DFT results

tetragonal PdPt4Rh4 (I4/mmm) by DFT-r2SCAN → 11 component of the elastic stiffness tensor in Voigt notation 376 GPa, 12 component of the elastic stiffness tensor in Voigt notation 123 GPa, 13 component of the elastic stiffness tensor in Voigt notation 190 GPa, 33 component of the elastic stiffness tensor in Voigt notation 331 GPa, 44 component of the elastic stiffness tensor in Voigt notation 133 GPa, 66 component of the elastic stiffness tensor in Voigt notation 69.8 GPa
monoclinic As4HfScY2 (P2/m) by DFT-r2SCAN → 46 component of the elastic stiffness tensor in Voigt notation 22.1 GPa
V2Pt9In (P4/mmm) by DFT-r2SCAN → 11 component of the elastic stiffness tensor in Voigt notation 343 GPa, 12 component of the elastic stiffness tensor in Voigt notation 194 GPa, 13 component of the elastic stiffness tensor in Voigt notation 189 GPa, 33 component of the elastic stiffness tensor in Voigt notation 334 GPa, 44 component of the elastic stiffness tensor in Voigt notation 102 GPa, 66 component of the elastic stiffness tensor in Voigt notation 122 GPa
monoclinic Cu3Ni2Zn4 (C2/m) by DFT-r2SCAN → 11 component of the elastic stiffness tensor in Voigt notation 232 GPa, 12 component of the elastic stiffness tensor in Voigt notation 139 GPa, 13 component of the elastic stiffness tensor in Voigt notation 88.0 GPa, 22 component of the elastic stiffness tensor in Voigt notation 200 GPa, 23 component of the elastic stiffness tensor in Voigt notation 121 GPa, 33 component of the elastic stiffness tensor in Voigt notation 243 GPa
orthorhombic GdLiO2 (Pnma) by DFT-r2SCAN → 44 component of the elastic stiffness tensor in Voigt notation 46.1 GPa, 55 component of the elastic stiffness tensor in Voigt notation 70.7 GPa, 66 component of the elastic stiffness tensor in Voigt notation 44.7 GPa
tetragonal BaF5IPb2 (P4/nmm) by DFT-r2SCAN → 11 component of the elastic stiffness tensor in Voigt notation 63.7 GPa, 12 component of the elastic stiffness tensor in Voigt notation 35.7 GPa, 13 component of the elastic stiffness tensor in Voigt notation 29.5 GPa, 33 component of the elastic stiffness tensor in Voigt notation 45.7 GPa, 44 component of the elastic stiffness tensor in Voigt notation 13.7 GPa, 66 component of the elastic stiffness tensor in Voigt notation 34.2 GPa
monoclinic MgNb2O6 (C2/m) by DFT-r2SCAN → 11 component of the elastic stiffness tensor in Voigt notation 197 GPa, 12 component of the elastic stiffness tensor in Voigt notation 79.9 GPa, 13 component of the elastic stiffness tensor in Voigt notation 80.0 GPa, 22 component of the elastic stiffness tensor in Voigt notation 260 GPa, 23 component of the elastic stiffness tensor in Voigt notation 65.4 GPa, 33 component of the elastic stiffness tensor in Voigt notation 154 GPa
orthorhombic NiScZr2 (Cmcm) by DFT-r2SCAN → 11 component of the elastic stiffness tensor in Voigt notation 153 GPa, 12 component of the elastic stiffness tensor in Voigt notation 55.1 GPa, 13 component of the elastic stiffness tensor in Voigt notation 71.8 GPa, 22 component of the elastic stiffness tensor in Voigt notation 119 GPa, 23 component of the elastic stiffness tensor in Voigt notation 72.2 GPa, 33 component of the elastic stiffness tensor in Voigt notation 137 GPa
La2PdSn6 (Amm2) by DFT-r2SCAN → 11 component of the elastic stiffness tensor in Voigt notation 99.3 GPa, 12 component of the elastic stiffness tensor in Voigt notation 43.1 GPa, 13 component of the elastic stiffness tensor in Voigt notation 38.5 GPa, 22 component of the elastic stiffness tensor in Voigt notation 114 GPa, 23 component of the elastic stiffness tensor in Voigt notation 38.4 GPa, 33 component of the elastic stiffness tensor in Voigt notation 129 GPa
tetragonal MgMo2Si2 (P4/mbm) by DFT-r2SCAN → 11 component of the elastic stiffness tensor in Voigt notation 325 GPa, 12 component of the elastic stiffness tensor in Voigt notation 105 GPa, 13 component of the elastic stiffness tensor in Voigt notation 110 GPa, 33 component of the elastic stiffness tensor in Voigt notation 372 GPa, 44 component of the elastic stiffness tensor in Voigt notation 125 GPa, 66 component of the elastic stiffness tensor in Voigt notation 134 GPa
Au6ZnAl (P-6m2) by DFT-r2SCAN (remark: elastically unstable) → 11 component of the elastic stiffness tensor in Voigt notation 185 GPa, 12 component of the elastic stiffness tensor in Voigt notation 140 GPa, 13 component of the elastic stiffness tensor in Voigt notation 130 GPa, 33 component of the elastic stiffness tensor in Voigt notation 183 GPa, 44 component of the elastic stiffness tensor in Voigt notation -3.6 GPa
SrAgIn2Sn (I4mm) by DFT-r2SCAN → 11 component of the elastic stiffness tensor in Voigt notation 71.4 GPa, 12 component of the elastic stiffness tensor in Voigt notation 39.6 GPa, 13 component of the elastic stiffness tensor in Voigt notation 31.1 GPa, 33 component of the elastic stiffness tensor in Voigt notation 102 GPa, 44 component of the elastic stiffness tensor in Voigt notation 24.0 GPa, 66 component of the elastic stiffness tensor in Voigt notation 24.5 GPa
orthorhombic C2CoTh (Amm2) by DFT-r2SCAN → 44 component of the elastic stiffness tensor in Voigt notation 130 GPa, 55 component of the elastic stiffness tensor in Voigt notation 91.6 GPa, 66 component of the elastic stiffness tensor in Voigt notation 90.8 GPa
hexagonal B4MnTi (P6/mmm) by DFT-r2SCAN → 11 component of the elastic stiffness tensor in Voigt notation 635 GPa, 12 component of the elastic stiffness tensor in Voigt notation 86.6 GPa, 13 component of the elastic stiffness tensor in Voigt notation 90.9 GPa, 33 component of the elastic stiffness tensor in Voigt notation 371 GPa, 44 component of the elastic stiffness tensor in Voigt notation 188 GPa
orthorhombic InMnSe3Zr (Cmcm) by DFT-r2SCAN → 11 component of the elastic stiffness tensor in Voigt notation 71.0 GPa, 12 component of the elastic stiffness tensor in Voigt notation 14.4 GPa, 13 component of the elastic stiffness tensor in Voigt notation 18.7 GPa, 22 component of the elastic stiffness tensor in Voigt notation 37.1 GPa, 23 component of the elastic stiffness tensor in Voigt notation 19.8 GPa, 33 component of the elastic stiffness tensor in Voigt notation 110 GPa
hexagonal PtScZn4 (P6/mmm) by DFT-r2SCAN → 11 component of the elastic stiffness tensor in Voigt notation 211 GPa, 12 component of the elastic stiffness tensor in Voigt notation 92.7 GPa, 13 component of the elastic stiffness tensor in Voigt notation 76.1 GPa, 33 component of the elastic stiffness tensor in Voigt notation 168 GPa, 44 component of the elastic stiffness tensor in Voigt notation 43.2 GPa
monoclinic HfNiPTa (P21/m) by DFT-r2SCAN → 46 component of the elastic stiffness tensor in Voigt notation 17.7 GPa
CsErS2 (R-3m) by r2SCAN+rVV10 → 11 component of the elastic stiffness tensor in Voigt notation 92.4 GPa, 12 component of the elastic stiffness tensor in Voigt notation 24.9 GPa, 13 component of the elastic stiffness tensor in Voigt notation 27.8 GPa, 33 component of the elastic stiffness tensor in Voigt notation 101 GPa, 44 component of the elastic stiffness tensor in Voigt notation 29.4 GPa, 14 component of the elastic stiffness tensor in Voigt notation 11.2 GPa
monoclinic F6K2Rb3Tl (C2/m) by DFT-r2SCAN → 46 component of the elastic stiffness tensor in Voigt notation -3.8 GPa
triclinic Cs2O2Pb (P-1) by r2SCAN+rVV10 → 24 component of the elastic stiffness tensor in Voigt notation 0.4 GPa, 25 component of the elastic stiffness tensor in Voigt notation 1.0 GPa, 26 component of the elastic stiffness tensor in Voigt notation 0.4 GPa, 34 component of the elastic stiffness tensor in Voigt notation -5.0 GPa, 35 component of the elastic stiffness tensor in Voigt notation 0.7 GPa, 36 component of the elastic stiffness tensor in Voigt notation 1.0 GPa
ScZnGaSn (Pmmm) by DFT-r2SCAN → 11 component of the elastic stiffness tensor in Voigt notation 149 GPa, 12 component of the elastic stiffness tensor in Voigt notation 45.4 GPa, 13 component of the elastic stiffness tensor in Voigt notation 53.9 GPa, 22 component of the elastic stiffness tensor in Voigt notation 128 GPa, 23 component of the elastic stiffness tensor in Voigt notation 55.2 GPa, 33 component of the elastic stiffness tensor in Voigt notation 112 GPa
BaV13O18 (P1) by r2SCAN+U → 24 component of the elastic stiffness tensor in Voigt notation 8.7 GPa, 25 component of the elastic stiffness tensor in Voigt notation -20.2 GPa, 26 component of the elastic stiffness tensor in Voigt notation 8.6 GPa, 34 component of the elastic stiffness tensor in Voigt notation 9.1 GPa, 35 component of the elastic stiffness tensor in Voigt notation 14.6 GPa, 36 component of the elastic stiffness tensor in Voigt notation -11.2 GPa
orthorhombic GaMgZn6 (Pmm2) by DFT-r2SCAN (remark: elastically unstable) → 11 component of the elastic stiffness tensor in Voigt notation 123 GPa, 12 component of the elastic stiffness tensor in Voigt notation 50.9 GPa, 13 component of the elastic stiffness tensor in Voigt notation 42.9 GPa, 22 component of the elastic stiffness tensor in Voigt notation 125 GPa, 23 component of the elastic stiffness tensor in Voigt notation 54.2 GPa, 33 component of the elastic stiffness tensor in Voigt notation 66.4 GPa
ZrFeIr (Imma) by DFT-r2SCAN → 44 component of the elastic stiffness tensor in Voigt notation 105 GPa, 55 component of the elastic stiffness tensor in Voigt notation 94.6 GPa, 66 component of the elastic stiffness tensor in Voigt notation 71.4 GPa